AlN (space group P63mc), recoiling N atom, wurtzite structure, bonded to 4 Al, 192-atom cell at 0 K, kicked along [0.45 -1 0.55 0.56], 32° from pointing at a bonded neighbour, on a line that passes 1.0 Å from the Al atom 1.6 Å ahead; r2SCAN molecular dynamics (remark: not checked against measurements; from the kinematics of one head-on collision with a free atom); threshold H ion energy for any lasting displacement damage 86.2 eV; threshold He ion energy for any lasting displacement damage 31.2 eV; threshold B ion energy for any lasting displacement damage 22.0 eV; threshold F ion energy for any lasting displacement damage 22.1 eV; threshold Ar ion energy for any lasting displacement damage 28.1 eV; threshold As ion energy for any lasting displacement damage 40.7 eV
HfO2, recoiling O atom, monoclinic baddeleyite structure, axes a < b < c, β = 99°, bonded to 4 Hf, 192-atom cell at 0 K, kicked about 3° off the line of one of its bonds, towards that neighbour, 3° from pointing at a bonded neighbour, 53° from the c axis, on a line that passes 0.1 Å from the Hf atom 2.1 Å ahead; r2SCAN molecular dynamics (remark: this method missed its lab check in oxides; the pseudopotentials are a few % off in the closest collision; from the kinematics of one head-on collision with a free atom); threshold H ion energy for any lasting displacement damage 153 eV; threshold He ion energy for any lasting displacement damage 53.4 eV; threshold B ion energy for any lasting displacement damage 35.5 eV; threshold F ion energy for any lasting displacement damage 34.5 eV; threshold Ar ion energy for any lasting displacement damage 41.9 eV; threshold As ion energy for any lasting displacement damage 59.0 eV